Computed values

- Si-doped AlAs (F-43m, 3.4×10²⁰ cm⁻³, 1.56% of Al sites substituted), periodic array of neutral dopants, at the undoped r2SCAN lattice, no spin-orbit coupling: r²SCAN (remark: not checked against measurements) E_F − E_CBM 0.198 eV
- sulfur-doped GaAlAs2 (P-4m2) with [S_As] = 1.4×10²¹ cm⁻³ (6.25% of that sublattice), ordered alloy, periodic array of neutral dopants, at the undoped r2SCAN lattice, no spin-orbit coupling: r²SCAN (remark: not checked against measurements; the sampled k-points may miss some valleys) E_F − E_CBM 0.521 eV
- BAs (space group F-43m) doped with Se to 1.1×10²¹ cm⁻³ (3.12% substitution of As), periodic array of neutral dopants, at the undoped r2SCAN lattice, no spin-orbit coupling: LAK on r2SCAN geometries (remark: not checked against measurements) E_F relative to the CB edge (undoped host, equal number of excess electrons, jellium countercharge) 0.292 eV
- V-substituted ZnO (P63mc, Zn-site dopant fraction 1.39%, dopant density 5.9×10²⁰ cm⁻³), periodic array of neutral dopants, at the undoped r2SCAN lattice, no spin-orbit coupling: r²SCAN (remark: not checked against measurements) E_F − E_CBM 0.850 eV
- BAs (F-43m) with Ge on 6.25% of the B sites (2.3×10²¹ cm⁻³), periodic array of neutral dopants, at the undoped r2SCAN lattice, no spin-orbit coupling: r²SCAN (remark: not checked against measurements; the Fermi level is uncertain) E_F − E_CBM 0.437 eV
- Si-doped BP (F-43m, 6.7×10²⁰ cm⁻³, 1.56% of B sites substituted), periodic array of neutral dopants, at the undoped r2SCAN lattice, no spin-orbit coupling: LAK on r2SCAN geometries (remark: not checked against measurements) rigid-band Fermi level above the CBM of the pristine host at the same electron density 0.188 eV, rigid-band density of states at the Fermi level of the undoped host at the same electron concentration 5.4e+21 per eV per cm³
- wurtzite CdSe (P6₃mc) in which 2.78% of the Cd sites hold In, a dopant density of 4.9×10²⁰ cm⁻³, periodic array of neutral dopants, at the undoped r2SCAN+rVV10 lattice, no spin-orbit coupling: LAK on r2SCAN geometries (remark: not checked against measurements) E_F relative to the CB edge (undoped host, equal number of excess electrons, jellium countercharge) 1.017 eV
- Si3Ge (P-4m2) with Bi on 3.12% of the Ge sites (3.8×10²⁰ cm⁻³), ordered alloy, periodic array of neutral dopants, at the undoped r2SCAN lattice, no spin-orbit coupling: LAK on r2SCAN geometries (remark: not checked against measurements; the sampled k-points may miss some valleys) E_F relative to the CB edge (undoped host, equal number of excess electrons, jellium countercharge) 0.266 eV